Simulation summary

## inverse Heusler Mn2RuSi (space group F-43m), (110) surface, 4.0 Å film
r2SCAN results
remark: doubtful: it includes the strain energy of another functional's geometry
surface energy: 1.95 J/m2

## In3PAs2(100) surface (space group Imm2), film thickness 4.3 Å
PBEsol results
surface energy: 0.49 J/m2

## Au3AgIn(11-20) surface (space group P3m1), film thickness 6.9 Å
PBE+D3(BJ) results
remark: doubtful: it includes the strain energy of another functional's geometry
surface energy: 1.08 J/m2

## NiAg(11-20) surface (space group P-6m2), film thickness 6.7 Å
r2SCAN results
surface energy: 1.14 J/m2

## TlSbPBr (space group R3m), (11-20) surface, 7.9 Å film
PBEsol results
surface energy: 0.22 J/m2

## MgCdZn2S4 (space group P3m1), (11-20) surface, 5.9 Å film
PBEsol results
surface energy: 0.50 J/m2

## C54 titanium digermanide(010) surface (space group Fddd), film thickness 10.7 Å
PET-OMat-S (machine-learned potential) results
surface energy: 1.28 J/m2

## LaTaO4 (space group Cmc21), (010) surface, 15.0 Å film
MACE-MPA-0+D3(BJ) (machine-learned potential) results
surface energy: 0.99 J/m2

## chalcopyrite CuGaSe2 (space group I-42d), (110) surface, 7.9 Å film
PBEsol results
surface energy: 0.43 J/m2

## HfTiO4 (space group Pc), (010) surface, 10.5 Å film
SevenNet-l3i5 (machine-learned potential) results
remark: doubtful
surface energy: 0.83 J/m2

## HfSiC2 (space group R3m), (11-20) surface, 6.6 Å film
PBE results
remark: doubtful: it includes the strain energy of another functional's geometry
surface energy: 1.45 J/m2

## cuprite (cuprous oxide), (111) facet, film thickness 7.3 Å
WC results
remark: doubtful: it includes the strain energy of another functional's geometry
surface energy: 1.22 J/m2